compound & case & functional & remark & stable charge state q at E$_{F}$ = E$_{V}$ (amorphous HfO$_{2}$) [e] & q(E$_{F}$ = E$_{CBM}$), a-HfO$_{2}$ [e] \\
\hline
O vacancy with added Cl near the amorphous HfO$_{2}$/amorphous SiO$_{2}$ interface & in the amorphous HfO$_{2}$, 5.5 Å away from interface 1 & TASK & one site in one model; shallow levels aren't counted; includes a wider rearrangement of the stack; its depth differs with its charge & 1 & -1 \\